Simulation summary

| Crystal | Theory | Remark | Result |
|---|---|---|---|
| AlCl2I on Al/Cu-terminated η2-CuAl(001) (axis setting b < c < a) | RPBE//rev-vdW-DF2 | the same calculation in rev-vdW-DF2 missed its lab check | binding energy to the surface (negative if bound) -1.39 eV; formation energy w.r.t. Al(s) + HCl(g) + HI(g) + H2(g) -4.20 eV |
| the reaction SiIN(CH3)2* → SiN(CH3)2* + I* on Si-terminated Mo5Si3(110) | rev-vdW-DF2 | - | Si–I distance in the transition state, breaking bond 2.89 Å; modulus of the imaginary harmonic frequency of the transition structure on a rigid slab 45 1/cm; q_Bader(ads) at the TS -0.22 e; ZPVE correction to the forward barrier height 0.00 eV |